Calculations on triclinic Ba₃(PSe₄)(PO₄) (P-1, triclinic) with HSE06 yield a calculated smallest direct band-gap energy Eg,dir of 2.34 eV.